1. layered hexagonal GaN doped with 8.33 cat% Y, held flat, clamped to the wurtzite phase's (0001) plane at -3% biaxial strain, one quasi-random Ga44Y4N48 cell: HSE06 on r2SCAN+rVV10 geometries (remark: not checked against measurements) ΔE vs. wurtzite film 596.5 meV per formula unit
2. Ge (Fd-3m) with As on 1.85% of the Ge sites (8.1×10²⁰ cm⁻³), periodic array of neutral dopants, at the undoped r2SCAN lattice, no spin-orbit coupling, conduction band edge taken at L: LAK on r2SCAN geometries (remark: the same calculation in HSE06 missed its lab check) calculated change in Eg with doping (host-like valence edge to host-like conduction edge) -0.067 eV
3. H-doped Σ3 (111)[1-10] coherent twin grain boundary of fcc Cu, 1.51 solute atoms per nm²: DFT (PBEsol) (remark: the same calculation in r2SCAN missed its lab check; the solute's site lies off the boundary plane) segregation energy at the most favorable segregation site, referenced to the lowest-energy bulk Cu site (negative means segregation is favorable) -0.01 eV
4. gaseous MnH(CO)3⁻, doublet, anion of: tricarbonylhydridomanganese: PBE0-D3(BJ)//ωB97X-D3(BJ) E_elec(S = 3/2) − E_elec(S = 1/2) 0.37 eV
5. gas-phase abstraction Ru(dmbd)(CO)3 + CH3 → Ru(CH3C(CH2)C(CH2)CH2)(CO)3 + CH4, dmbd: 2,3-dimethylbutadiene: ωB97M-V//ωB97X-D3(BJ) Eckart tunnelling factor κ at 100 °C for the highest TS 12, Eckart tunnelling factor κ at 200 °C for the highest TS 4.2, Eckart tunnelling factor κ at 300 °C for the highest TS 2.6, Eckart tunnelling factor κ at 400 °C for the highest TS 2
6. a-HfO2 with OH coverage of 6.7 nm⁻², Cl atom (bonded to Zr, and to Hf of the surface; Cl-Zr 2.57 Å, Cl-surface Hf 2.62 Å) of intact adsorbed ZrCl4, coverage 0.84 per nm²: r2SCAN ΔSCF on r2SCAN+rVV10 geometries (remark: its lab check passed, but had no case like this; one small patch, and a learned potential made the glass; a bond of the surface opens) Cl 2p3/2 core ionization energy (relative to the vacuum level of the surface with no adsorbate, calibrated using one experimental peak) 203.37 eV
7. the gas-phase reaction CaEt2 → CaHEt + C2H4: transition-state theory on ωB97M(2)//PBE0-D3(BJ) (remark: not checked against measurements; the saddle lies below the separated products) lg(k∞/s⁻¹) at T = 200 °C 4.4, lg(k∞/s⁻¹) at T = 300 °C 6.0, lg(k∞/s⁻¹) at T = 400 °C 7.1
8. tetragonal (P4mm) BaTiO3(001) sandwiched between RuO2-terminated SrRuO3(001) electrodes under short-circuit conditions, 25 cation planes thick, ending in BaO, cubic perovskite SrRuO3 strained to fit the film, abrupt single-domain model: spin-polarized r2SCAN+rVV10 on geometries relaxed without spin (remark: the same calculation in HSE06 missed its lab check; sensitive to spin; a band edge is near the Fermi level in r2SCAN+rVV10, so carriers may spill into the film) n-type SBH (polarization away from the interface) 1.01 eV, electron Schottky barrier height with polarization pointing toward the interface 0.16 eV, depth of the valence-band maximum below the electrode Fermi level (P away from the interface) 1.20 eV, Φp (P pointing toward the interface) 2.05 eV
9. hexagonal La2O3 [P-3m1], N on O's site next to a vacancy of O, in the lowest form on its migration path: DFT (PBEsol) (remark: a rival form or path lies close; not checked against measurements) lowest principal value of the force dipole tensor at defect charge q = -1, Fermi level at the top of the valence band (positive when it dilates the crystal) 5.2 eV, elastic dipole tensor, middle principal component, q = -1, EF at VBM, positive if the defect expands the lattice 8.7 eV, largest principal elastic dipole component, q = -1, Fermi level referenced to and set at the VBM (positive sign for lattice dilation) 9.1 eV
10. fluorinated (110) facet of rutile-phase TiO2 bearing 5.2 terminally bonded and 5.2 bridge-bonded fluorine atoms per nm², etch step *TiF2 + HCl(g) → *TiF2-Cl + H (on 1 O) (HCl splitting its H-Cl bond), at a site where one Ti atom starts bonded to O at 1.86, O at 1.90, O at 1.90, O at 2.02, F at 1.97, F at 1.97 Å, 1.15 nm² cell: transition-state theory on RPBE//r2SCAN+rVV10 (remark: not checked against measurements; a lower path may exist; a surface atom is also pulled from its site; sensitive to the slab's thickness; the surface is metastable, as it has a lower form) log10 of the reaction rate per free site (s⁻¹) from the gas at 1 Torr and 25 °C -31.0, log10 of the reaction rate per free site (s⁻¹) from the gas at 1 Torr and 250 °C -16.9, log10 of the reaction rate per free site (s⁻¹) from the gas at 1 Torr and 600 °C -9.2
11. vacant O site near the boundary between non-crystalline Al2O3 and non-crystalline InGaZnO4, 0.4 Å into the amorphous Al2O3 from interface 2, total charge +2, reaction: H in the O vacancy + H on a nearby anion → the vacancy + H2: HISS (remark: one path at one site in one model; not checked against measurements) activation barrier in the forward direction 1.66 eV, reverse reaction barrier 0.16 eV, reaction energy ΔEr (EFS − EIS) 1.50 eV
12. gas-phase dissociation Zn(allyl)2 → Zn(allyl) + allyl: CCSD(T)//ωB97X-D3(BJ) (remark: not checked against measurements) bond dissociation energy (BDE) at 0 K 2.50 eV
13. β-Si3N4(0001) surface with 6.0 NH2 and 6.0 NH groups per nm², N atom (in C7H13HfN2; bonded to 2 H and Hf; donating an H bond to N) of the adsorbed product of the step N-Hf(C5H5)(NMe2)2* + NH3 → N-Hf(C5H5)(NH2)(NMe2)* + HNMe2 (earlier: HfCp(NMe2)3 binds at N-H and loses NMe2 as HNMe2), coverage 0.67 per nm²: PBEsol ΔSCF on r2SCAN+rVV10 geometries (remark: not checked against measurements; the product may have lower forms) N 1s XPS peak shift in binding energy, referenced to N with 3 bonded H neighbours in NH3 vapour -4.08 eV
14. clean α-Al2O3(0001) surface, surface O atom (bonded to 3 Al, and to O of the adsorbate; 0.2 Å below the adsorbate-free surface's top heavy atom) beside adsorbed atomic O, coverage 0.73 per nm²: HSE06 ΔSCF on r2SCAN+rVV10 geometries (remark: less sure, as electrons probably drifted into a level that the hole pulls down) O 1s core ionization energy (relative to the vacuum level of the surface with no adsorbate, calibrated using one experimental peak) 537.80 eV, O 1s core-level shift with respect to the substrate line 2.56 eV
15. aqueous [Hf(NO3)(OH)3(H2O)3], capped octahedral, singlet, ligand bound by 1 O; ligand, in any protonation state: nitrate: ωB97M-V/SMD//B3LYP-D4 with no outer waters WBI between Hf and the ligand's donor O 0.31, Wiberg bond order of the Hf–hydroxide bond 0.78, minimum hafnium–water Wiberg bond index 0.31, max. WBI(Hf–OH2) 0.34
16. Ti(CH3)2Cl2* → Ti(CH3)Cl2* + CH3* on Al-terminated γ-TiAl(110): harmonic transition-state theory on rev-vdW-DF2 (remark: this method missed its lab check on barriers) log10(k1/s⁻¹), forward step, T = 200 °C 6.4, log10(k1/s⁻¹), forward step, T = 300 °C 7.7, log10(k1/s⁻¹), forward step, T = 400 °C 8.6, base-10 logarithm of the per-site reverse rate constant in s⁻¹ at 300 °C and unit coverages 9.4